Calculated properties

1. hexagonal MgTi4SnC2 (space group P-6m2): PET-OMat-S (machine-learned potential) c44 40.41 GPa, VRH Poisson's ratio 0.254, isotropic aggregate V_P 6.204 km/s, isotropic aggregate V_S 3.563 km/s, θ_D^el 474.5 K
2. cubic Ta2WRu (space group F-43m): r²SCAN c44 98.07 GPa, VRH Poisson's ratio 0.314, isotropic aggregate V_P 4.989 km/s, isotropic aggregate V_S 2.598 km/s, θ_D^el 342.0 K
3. rhombohedral BaRhZn2 (space group R3m): PET-MAD-S 1.6 (machine-learned potential) c44 11.01 GPa, VRH Poisson's ratio 0.328, isotropic aggregate V_P 3.530 km/s, isotropic aggregate V_S 1.786 km/s, θ_D^el 208.2 K
4. trigonal Ru2CuAl3 (space group P3m1): PET-MAD-S 1.6 (machine-learned potential) c44 76.82 GPa, VRH Poisson's ratio 0.257, isotropic aggregate V_P 6.343 km/s, isotropic aggregate V_S 3.626 km/s, θ_D^el 498.9 K
5. tetragonal Ti2Ru3 (space group I4/mmm): PET-OMat-S (machine-learned potential) c44 85.87 GPa, VRH Poisson's ratio 0.309, isotropic aggregate V_P 6.085 km/s, isotropic aggregate V_S 3.196 km/s, θ_D^el 435.7 K
6. tetragonal AgIn2AsS2 (space group I-4m2): GGA-PBEsol c44 23.50 GPa, VRH Poisson's ratio 0.359, isotropic aggregate V_P 4.031 km/s, isotropic aggregate V_S 1.892 km/s, θ_D^el 216.0 K
7. SrMgZnGa2 (space group I-4m2): PET-OMat-S (machine-learned potential) c44 33.74 GPa, VRH Poisson's ratio 0.255, isotropic aggregate V_P 3.979 km/s, isotropic aggregate V_S 2.280 km/s, θ_D^el 266.9 K
8. tetragonal La2CuGaAl6 (space group P4mm): PET-OMat-S (machine-learned potential) c44 52.97 GPa, VRH Poisson's ratio 0.253, isotropic aggregate V_P 5.336 km/s, isotropic aggregate V_S 3.068 km/s, θ_D^el 371.9 K
9. rhombohedral BaLiCuSi (space group R3m): PET-MAD-S 1.6 (machine-learned potential) c44 11.71 GPa, VRH Poisson's ratio 0.261, isotropic aggregate V_P 4.022 km/s, isotropic aggregate V_S 2.288 km/s, θ_D^el 269.3 K
10. hexagonal MoVB4 (space group P6/mmm): PET-MAD-S 1.6 (machine-learned potential) c44 171.8 GPa, VRH Poisson's ratio 0.184, isotropic aggregate V_P 8.400 km/s, isotropic aggregate V_S 5.226 km/s, θ_D^el 850.3 K
11. tetragonal HfZn2Sb (space group I-4m2): MACE-MPA-0 (machine-learned potential) c44 63.83 GPa, VRH Poisson's ratio 0.269, isotropic aggregate V_P 4.376 km/s, isotropic aggregate V_S 2.461 km/s, θ_D^el 309.9 K
12. Sc2In2Y3N7 (space group R3m): PET-OMat-S (machine-learned potential) c44 80.35 GPa, VRH Poisson's ratio 0.259, isotropic aggregate V_P 6.887 km/s, isotropic aggregate V_S 3.928 km/s, θ_D^el 548.5 K